Computed values

We ran M06-2X on Mg2HgZnS4 (I-42m) and found that its calculated band gap is 5.18 eV.
When Ag$_2$CuAl (Imm2) (cell parameters taken from Ag$_2$CuIn) is calculated with PBEsol, the density of electronic states g(E) within roughly 0.2 eV on either side of the Fermi level is 0.320 states/eV per atom, the mean magnitude of the group velocity on the Fermi surface is 10.67 10⁵ m/s, the ħω_p (directional average) is 8.258 eV and the directionally averaged resistivity–mean free path product is 8.487 10⁻¹⁶ Ω m².